Simulation summary

LDA (VWN) predicts that a (001) film of Tm (about 8 Å thick, with Y for the outermost Tm) (remark: doubtful) has a N(E) within ~0.2 eV of EF of 5.335 states/eV per atom and a spin polarization P close to the Fermi level of -60.52 %.